Simulation summary

[r²SCAN] N on O's site near the interface of amorphous SiO2 on amorphous InGaZnO4, 3.0 Å into the amorphous InGaZnO4 from interface 1 (remark: one site in one model; the glass itself may hold the carrier; includes a wider rearrangement of the stack; an unsure charge correction; the same calculation in HSE06 missed its lab check): thermodynamic transition level ε(+5/-1) relative to the valence band maximum of amorphous InGaZnO4 = 1.39 eV